{"formula": "monoclinic zirconium(IV) oxide", "sg": "P2₁/c, no. 14", "case": "O-site Cl next to a F interstitial defect (Cl_O–Fᵢ), charge +1, spin 1/2, on the O site with 3 Zr at a mean 2.09 Å, about C1 symmetry, nucleus: Zr with 7 O at 2.06 to 2.26 Å, 2.26 Å from the atom with the most spin", "xc": "PBEsol on HSE06 geometries", "remark": "this charge is never the stable one; the isotropic part is numerically unsure by about 3 MHz; the isotropic part lacks core polarization", "⁹¹Zr isotropic hyperfine coupling constant [MHz]": 6.52}